Computed values

| formula | system | theory | remark | mean differential reaction energy over the range from zero to this coverage [eV] |
|---|---|---|---|---|
| initially bare Ge(100), with buckled dimers (p(2×2)), after adsorbing 1.6 S per nm² | reaction S(g) → S(surface), 1.28 nm² cell | r²SCAN+rVV10 | this method missed its lab check on metals; a rebuilt layer, which a real surface needn't reach | -4.16 |
| 4H polytype SiC(11-20), adsorbed S coverage 14.9 nm⁻² on the initially clean surface | reaction H2S(g) → S(surface) + H2(g), 1.07 nm² cell | RPBE//r²SCAN+rVV10 | r2SCAN+rVV10 missed its lab check on metals; a rebuilt layer, which a real surface needn't reach | -0.22 |